{"formula": "amorphous In-Ga-Zn oxide (In:Ga:Zn = 5:1:6)", "case": "H atom (neighbours Zn at 1.73 Å (which has 3 O), Zn at 1.74 Å (3 O), Zn at 1.95 Å (3 O); nearest O at 2.74 and 2.81 Å) at an O vacancy holding two H (charge 0; as two H on metals; the missing O was bonded to 4 Zn; nearest metals Zn at 1.9 Å, Zn at 1.9 Å, Zn at 1.9 Å, Zn at 2.2 Å and Ga at 3.5 Å)", "xc": "r2SCAN", "remark": "such values missed their lab check, which had only other elements; a learned potential made the glass", "quadrupole coupling C_Q of ²H [MHz]": -0.042, "field-gradient asymmetry η": 0.65}
{"formula": "amorphous phase of In-Ga-Zn-O with 3:2:1 cation stoichiometry", "case": "H atom (neighbours Ga at 1.69 Å (which has 4 O), In at 1.91 Å (5 O); nearest O at 2.51 and 2.60 Å) at an O vacancy with one H 6.8 Å away (charge +1; as H on metal; the missing O was bonded to 2 In, 1 Ga and 1 Zn; the metals nearest to the vacant site are Zn at 1.9 Å, In at 1.9 Å, Ga at 2.3 Å, In at 2.5 Å and In at 3.4 Å)", "xc": "HSE06 on r2SCAN geometries", "remark": "such values missed their lab check, which had only other elements; a learned potential made the glass; includes a lasting rearrangement of the glass", "quadrupole coupling C_Q of ²H [MHz]": 0.071, "field-gradient asymmetry η": 0.15}
{"formula": "amorphous phase of In-Ga-Zn-O with 2:1:3 cation stoichiometry", "case": "H atom (of a hydroxyl; nearest O at 1.004 and 1.56 Å; its O has Zn at 1.97 Å (which has 4 O), In at 2.14 Å (6 O)) at interstitial H (charge -1; as a hydroxyl; nearest metals Zn at 2.3 Å, In at 2.5 Å, Zn at 2.6 Å, In at 2.8 Å and In at 2.8 Å)", "xc": "r2SCAN", "remark": "such values missed their lab check, which had only other elements; a learned potential made the glass; it may ionize in a larger cell; metals trap two of the electrons, and in HSE06 such forms are almost never as stable as charge +1", "quadrupole coupling C_Q of ²H [MHz]": 0.180, "field-gradient asymmetry η": 0.14}
{"formula": "a-InZnO (In:Zn = 2:1)", "case": "H atom (of a hydroxyl; nearest O at 0.988 and 1.77 Å; its O has In at 2.25 Å (which has 6 O), In at 2.26 Å (5 O), In at 2.39 Å (6 O)) at interstitial H (charge -1; as a hydroxyl; nearest metals In at 2.6 Å, In at 2.8 Å, In at 2.8 Å, In at 2.8 Å and In at 3.2 Å)", "xc": "r2SCAN", "remark": "such values missed their lab check, which had only other elements; a learned potential made the glass; it may ionize in a larger cell; metals trap two of the electrons, and in HSE06 such forms are almost never as stable as charge +1; includes a lasting rearrangement of the glass", "quadrupole coupling C_Q of ²H [MHz]": 0.223, "field-gradient asymmetry η": 0.01}